[r2SCAN+rVV10//rev-vdW-DF2] reaction CH₃CH₂I* → C₂H₅* + I* on Ru(0001) precovered with 2.9 TMM per nm², 1.02 nm² cell, tmm: trimethylenemethane (remark: the same calculation in rev-vdW-DF2 missed its lab check on clean surfaces' barriers): forward activation barrier from the adsorbed reactant = 0.70 eV, reverse barrier referenced to the products adsorbed separately = 2.62 eV, saddle-point energy with respect to the gaseous reactant = 0.29 eV
[HISS] an O vacancy with 2 La in place of 2 Hf beside it near the interface of orthorhombic HfO2(100) on amorphous SiO2, 0.7 Å into the orthorhombic HfO2 from interface 1 (remark: one site in one model; a lower state of another sort isn't counted; includes a wider rearrangement of the stack; a hybrid's energy for a metal is a doubtful reference; not checked against measurements): passivation reaction energy (negative if exothermic) exchanging atoms with double hcp La and hcp Hf (Fermi level at mid-gap of orthorhombic HfO2) = 0.47 eV
[RPBE//rev-vdW-DF2] reaction Rh(cod)(Cp)* → Rh(cyclo[CCHCHCHCH])(cod)* + H* on Rh(211) precovered with 7.9 NH per nm², 1.78 nm² cell, cod: 1,5-cyclooctadiene (remark: it binds differently on the clean surface): ΔΔE_TS (covered − clean, each vs. gas phase) = 0.96 eV
[PBE0-D3(BJ)/SMD//B3LYP-D4] reaction of Zr(OH)₃-NHZr(OH)₃ (a model cluster for the oxidized zirconium nitride surface) with H₂O₂ in water that breaks the Zr–N bond without O–O cleavage, 3 extra explicit H2O, [etchant] = 1 M, incoming ligand coordinates to the metal first (remark: this method missed its lab check; includes the metal's uptake of water; the metal may hold too few waters; forms with a further bridge, which can be much lower, were left out): Gibbs free energy of TS4 (Zr–N cleavage and H transfer) relative to the separated reactants at 25 °C = -91.7 kJ/mol
[LC-ωPBE-D3(BJ)/SMD//B3LYP-D4 with no outer waters] complex formation in water (C₆H₆O + [MoO₄]²⁻ → [MoO₃(C₆H₅O)(OH)]²⁻), ligand, in any protonation state: phenolate (remark: not checked against measurements, and ωB97M-V/SMD's mean absolute error on binding constants is 9.3 log units): log10(Keq) at T = 25 °C = -8.3
[r2SCAN] WSi2 (I4/mmm), Rh on Si's site: Rh Bader charge = -0.87 e, atomic magnetic moment of rhodium = 0 μB, Ω_rel = 4.9 Å^3, nearest Rh–Si separation = 2.47 Å, nearest Rh–W separation = 2.67 Å
[r2SCAN+rVV10] amorphous SiO2 with 4.1 OH per nm², band of the rock of CH3 bonded to Si (mixed with the antisymmetric Si-C stretch of CH3 bonded to Si; the 3rd highest in wavenumber of 3 such; one mode per cell) at the reacting site after the step O-H* + SiMe3(NC4H8) → O-SiMe2(NC4H8)* + CH4, 1.5 nm² cell (remark: such values missed their lab check in r2SCAN+rVV10; one small patch, and a learned potential made the glass; the product may have lower forms): harmonic wavenumber = 684 1/cm, harmonic frequency of the deuterated isotopologue (D replacing H) = 546 1/cm
[PBEsol ΔSCF on r2SCAN+rVV10 geometries] bare Au(111) surface, O atom (in ClMoO2; bonded to Mo; one of 2 alike) of the adsorbed product of the step MoO2Cl2 → MoO2Cl* + Cl*, surface coverage 0.86 nm⁻² (remark: its lab check passed, but had no case like this; the real surface's full reconstruction is left out; the product may have lower forms): O 1s core-level binding energy relative to EF (calibrated against one experimental peak) = 529.89 eV
[PBE0-D3(BJ)/SMD//B3LYP-D4] the aqueous cleavage of the Si-N bond of Si(NHSiH3)2(NH2)-NHSiH3 (a cluster model of silicon nitride) by HF with HCl, 3 further explicit waters, etchant at 1 mol/L, its parts already together, associative path (remark: this method missed its lab check): G_rel of the reactant complex (RC) at 25 °C, with the infinitely separated reactants set to zero = -36.5 kJ/mol, ΔG_TS1 referenced to the separate reactants (Si–F bond making and H transfer, T = 25 °C) = -5.2 kJ/mol, ΔG of the first intermediate (adduct) vs. separated reactants at 25 °C = -46.2 kJ/mol, ΔG‡(TS2, H transfer) measured from the separated reactants at 25 °C = -43.6 kJ/mol, ΔG(IM2) relative to isolated reactants (adduct, T = 25 °C) = -73.6 kJ/mol, G_rel of the 3rd intermediate (adduct, T = 25 °C, zero at isolated reactants) = -72.0 kJ/mol
[r2SCAN with semicore states] amorphous InGaZnO4 (cooled at 3 K/ps), O atom (bonded to 1 In, 1 Ga and 1 Zn at 1.82 to 2.07 Å) (the lower in coupling of 2 such), defect-free, quenched sample 6 (remark: such values missed their lab check; a learned potential made the glass): electric quadrupole coupling constant C_Q of the O-17 nucleus = 4.72 MHz
[r2SCAN] amorphous multicomponent oxide with In, Ga and Zn cations in a mole ratio of 5:1:3, O atom (bonded to 1 In, 1 Ga and 2 Zn; 2.53 Å from the defect) at an O vacancy with one H 2.4 Å away (charge -1; as H on metal; the missing O was bonded to 2 In, 1 Ga and 1 Zn; the metals nearest to the vacant site are In at 1.5 Å, In at 1.8 Å, Zn at 2.6 Å, Ga at 2.9 Å and Zn at 3.7 Å) (remark: such values missed their lab check; a learned potential made the glass; it may ionize in a larger cell; metals trap two of the electrons, and in HSE06 such forms are almost never as stable as charge +1): electric quadrupole coupling constant C_Q of the O-17 nucleus = 3.77 MHz, quadrupolar asymmetry parameter ηQ = 0.60
[r2SCAN+rVV10] GaN(10-10) with each surface Ga terminated by one F and each surface N by one H, etch step *GaF + *N + HF(g) + HF(g) → *GaF-F + *N-H + HF(g) (HF splitting its H-F bond over GaF and N, with a second HF as the proton's relay), supercell cross-section 0.99 nm²: calculated energy gap Eg of the thin slab with its surface states prior to the reaction = 2.89 eV, calculated thin-slab band gap including surface states after the reaction step and removal of any gaseous product = 2.90 eV
[r2SCAN on HSE06 geometries] AlN, Mg-Ge pair (Mg_{Al}–Ge_{Al}), charge +1, spin 1/2, about Cs symmetry, nucleus: Al with 4 N at 1.87 to 1.91 Å, 1.91 Å from the atom with the most spin, mean of 2 alike: ²⁷Al nuclear quadrupole coupling constant (NQCC) = 5.13 MHz, site spin magnetisation (Voronoi-cell integration) = -0.004 electrons
[optB88-vdW//rev-vdW-DF2] reaction CH₃NH₂* → CH₃* + NH₂* on Al/Cu-terminated η2-CuAl(001) (axes b < c < a) (remark: the same calculation in rev-vdW-DF2 missed its lab check): forward activation barrier from the adsorbed reactant = 1.81 eV, saddle-point energy with respect to the gaseous reactant = 0.43 eV
[optB88-vdW//rev-vdW-DF2] reaction TiCpCl3* → Ti(cyclo[CCHCHCHCH])Cl3* + H* on Al-terminated Al3Ti(110) precovered with 8.6 Cl per nm², cell cross-section 1.4 nm^2 (remark: the same calculation in rev-vdW-DF2 missed its lab check on clean surfaces' barriers; the surface itself rearranges; the layer rearranges into a higher form than its reference, and a lower one may exist; may include a further rebuilding of the surface; the layer is metastable): saddle-point energy with respect to the gaseous reactant = 1.40 eV
[r2SCAN+rVV10 with HSE06 band edges] ZnTe, vanadium atom occupying a Zn lattice site, best-case growth conditions for incorporation, μ_V = -0.91 eV and μ_Zn = -0.69 eV with the elemental standard states as zero (remark: the defect may not keep this charge in a larger cell; not checked against measurements): E_f(q = -2, EF = E_VBM) = 6.26 eV